First-principles data

According to RPBE//rev-vdW-DF2, the reaction Al(acac)I* → AlI* + acac* on Al-terminated Ni2Al3(10-11) (acac: acetylacetonate) (remark: this method puts whole depositions too far uphill) has a reaction energy with each species adsorbed separately of -0.25 eV.